| formula | symmetry | system | functional | remark | result | expt. |
|---|---|---|---|---|---|---|
| CoIrAl2 | P4/mmm, no. 123 | 1 + 1 superlattice | r2SCAN meta-GGA | doubtful: the average over energy may be far from the value at the Fermi level itself, and can even change the other way | density of states within about 0.4 eV of the Fermi energy 0.223 states/eV per atom | - |
| Mg4Ta2Pd3Pt3 | Pmma | 2 + 2 superlattice | r2SCAN meta-GGA | - | density of states within about 0.4 eV of the Fermi energy 0.421 states/eV per atom | - |
| AgAu6In | P-6m2, no. 187 | - | TM | doubtful: the k-mesh, or the interpolation on it, may be too coarse | density of states within about 0.4 eV of the Fermi energy 0.270 states/eV per atom | - |
| YHf2N3 | P-3m1, no. 164 | - | r2SCAN meta-GGA | - | density of states within about 0.4 eV of the Fermi energy 0.243 states/eV per atom | - |
| PbGe3C | Imm2, no. 44 | - | r²SCAN-L | doubtful | density of states within about 0.4 eV of the Fermi energy 0.260 states/eV per atom | - |
| L10 VPt | - | - | optB86b-vdW | - | density of states within about 0.4 eV of the Fermi energy 0.858 states/eV per atom | - |
| TaIr5 | Cmmm, no. 65 | - | vdW-DF | - | density of states within about 0.4 eV of the Fermi energy 0.669 states/eV per atom | - |
| CaAg2 | P6/mmm | - | DFT (PBEsol) | - | density of states within about 0.4 eV of the Fermi energy 0.395 states/eV per atom | - |
| Gd3InO | Pm-3m, no. 221 | - | DFT (PBEsol) | - | density of states within about 0.4 eV of the Fermi energy 1.681 states/eV per atom; spin polarization around the Fermi energy -65.88 %; largest on-site spin moment 6.792 μB | - |
| Ba2AgIrS4 | C2/m, no. 12 | 1 + 1 superlattice | r2SCAN meta-GGA | - | density of states within about 0.4 eV of the Fermi energy 0.767 states/eV per atom | - |
| rock-salt ZrC | Fm-3m | - | DFT (PBEsol) | - | density of states within about 0.4 eV of the Fermi energy 0.164 states/eV per atom; isotropic shear modulus μ (Hill approximation) 170.1 GPa; E_Hill 411.9 GPa; second-order elastic constant C11 498.8 GPa; second-order elastic constant C12 106.4 GPa; second-order elastic constant C44 154.7 GPa | shear modulus = 162 GPa (298 K), Young's modulus = 400 GPa (ceramic, typical value), C11 = 472 GPa (rock salt, single crystal), C12 = 99 GPa (rock salt, single crystal), C44 = 159.3 GPa (single crystal, 298 K, carbon-deficient, ZrC0.89 to ZrC0.94) |
| Cu3Sn | P6_3/mmc, no. 194 | - | LAK | - | density of states within about 0.4 eV of the Fermi energy 0.252 states/eV per atom | - |
| Mn2FeGa | P4/mmm, no. 123 | - | AM05 | - | density of states within about 0.4 eV of the Fermi energy 0.929 states/eV per atom; spin polarization around the Fermi energy 13.89 %; largest on-site spin moment 1.925 μB | - |
| MnFeIr4Co2 | Pmmm, no. 47 | 1 + 1 superlattice | HISS | - | density of states within about 0.4 eV of the Fermi energy 0.512 states/eV per atom; spin polarization around the Fermi energy 23.87 %; largest on-site spin moment 3.799 μB | - |
| MoIr2Co | Ama2, no. 40 | - | BEEF-vdW | - | density of states within about 0.4 eV of the Fermi energy 0.779 states/eV per atom; spin polarization around the Fermi energy 3.07 %; largest on-site spin moment 0.875 μB | - |
| Cr3Fe3N2 | P312, no. 149 | 2 + 2 superlattice | mBEEF | - | density of states within about 0.4 eV of the Fermi energy 0.771 states/eV per atom; spin polarization around the Fermi energy -8.91 %; largest on-site spin moment 2.391 μB | - |
| ZrTa3AlSn | Aem2, no. 39 | 1 + 1 superlattice | DFT (PBEsol) | - | density of states within about 0.4 eV of the Fermi energy 0.640 states/eV per atom | - |
| WVS4 | Cmm2, no. 35 | - | r²SCAN+D3(BJ) | - | density of states within about 0.4 eV of the Fermi energy 0.433 states/eV per atom | - |
| MnP-type NiGe | - | - | LAK | - | density of states within about 0.4 eV of the Fermi energy 0.325 states/eV per atom | - |
| CVMo | P3m1 | 1 + 1 superlattice | DFT (PBEsol) | - | density of states within about 0.4 eV of the Fermi energy 0.489 states/eV per atom | - |
| ScZrP2 | R-3m, no. 166 | - | DFT (PBEsol) | - | density of states within about 0.4 eV of the Fermi energy 0.358 states/eV per atom | - |
| VPdIr2Pt2 | C2/m, no. 12 | 1 + 1 superlattice | HISS+SOC | - | density of states within about 0.4 eV of the Fermi energy 0.758 states/eV per atom | - |
| Ga2B2P3Sb | P3m1, no. 156 | - | vdW-DF3-opt1 | - | density of states within about 0.4 eV of the Fermi energy 0.205 states/eV per atom | - |
| Ni6SnSb | P-6m2 | 1 + 1 superlattice | SCAN | - | density of states within about 0.4 eV of the Fermi energy 0.763 states/eV per atom | - |